Simulation summary

[PBE0-D3(BJ)//ωB97X-D3(BJ)] gas-phase dissociative ionization e⁻ + Ru(acac)(CO)2 → Ru(CO)2⁺ + acac + 2 e⁻, acac: acetylacetonato (remark: not checked against measurements): thermochemical threshold Eth(0 K) = 11.80 eV